Computed values

Formula	Symmetry	Case	Method	Work function Φ [eV]
ThNiAl	P-62m	(10-10) surface, 12.0 Å film	r²SCAN	2.9
V₃Te₂	I4/mmm	2D sheet, 2 layers	LDA	4.1
MoW₂Ta(110) surface	P4mm	6.7 Å film	HSE	4.8
Hf2TiMoN2	Amm2	(010) surface, 7.5 Å film	r2SCAN+D3(BJ)-ATM+SOC	3.8